Calculated properties

Calculations on the (110) surface of NbRhCuIn [No. 216] (4.4 Å film) with HSE06 yield a calculated band gap of 0.00 eV.

Calculations on SrPb2F6 [No. 71] with LDA yield a volume of 16.2 Å³ per atom.

With HSE06, we obtain for a thin film exposing the (11-20) face of BaLaAu4 (about 7 Å thick (on the ordered crystal's own axes), with Cu for the outermost Au) a calculated band gap of 0.00 eV.

With mTASK, we obtain for the Vac_C^{×} defect (next to 2 Al, 1 Ti and 3 V) in TiAlV2C4 [No. 2] (32-atom cell) a density of states within about 0.4 eV of the Fermi level of 0.301 states/eV per atom.

With PBEsol, we obtain for the (10-10) surface of Rb2NaRhCl6 [No. 164] (12.0 Å film) a surface energy of 0.10 J/m².

With r²SCAN, we obtain for LaRhIn [No. 189] an energy of formation of -0.81 eV per atom.

Calculations on the (110) surface of VPt4Pd2 [No. 12] (10.5 Å film) with HSE06 (remark: doubtful: it includes the strain energy of another functional's geometry) yield a surface energy of 1.86 J/m².

With r2SCAN+D3(BJ), we obtain for TaMo2Se6 [No. 8] a lattice constant a of 17.48 Å, a lattice constant b of 3.363 Å, a lattice constant c of 6.668 Å, a density of 7.507 g/cm³, a mean distance to the nearest neighbour of 2.535 Å and a β of the conventional cell of 107.1 °.

With HSE06, we obtain for the Ag_Mg^{×} defect in MgPd2Ag [No. 123] (32-atom cell) a density of states within about 0.4 eV of the Fermi level of 0.226 states/eV per atom.

With HSE06, we obtain for stannite-type Cu2CdSnTe4 a calculated widest gap near the Fermi level of 0.807 eV and a calculated gap between filled and empty levels of 0.807 eV.

With r²SCAN, we obtain for the (100) surface of ZrMn2B2 [No. 139] (8.4 Å film) a net moment of 0.88 μB per atom.

With optPBE-vdW, we obtain for AlB3PSb2As [Pm] (remark: doubtful: it includes the strain energy of another functional's geometry) an energy of mixing from AlB3PAs3 and AlB3PSb3 in the Pm structure of -44.82 meV/atom.

Calculations on a neutral As vacancy (site 2 of 4) in In6NPAs4 [Pm] (24-atom cell, from the pure elements) with SevenNet-0 (machine-learned potential) yield a defect formation energy of 1.32 eV.

Calculations on the V_Ge^{×} defect (next to 4 Si) in GeSi2 [No. 69] (60-atom cell) with SOGGA11 yield a calculated gap between filled and empty levels of 0.000 eV.

Calculations on the (101) surface of La3W2N6 [No. 139] (7.8 Å film) with r²SCAN yield a work function of 2.80 eV.

Calculations on the Zr_Cu defect in rhombohedral perovskite LaCuO3 (1 in 8) with PBEsol+DMFT yield a largest lasting moment of a d shell in the paramagnet of 0.351 μB and a largest instantaneous moment of a d shell of 0.969 μB.